Simulation summary

Calculations on Fe at the Ti position in Ti$_{2}$AlC (space group P6$_{3}$/mmc) with RPBE on r2SCAN geometries yield a local magnetic moment on Fe of 1.76 μ_B.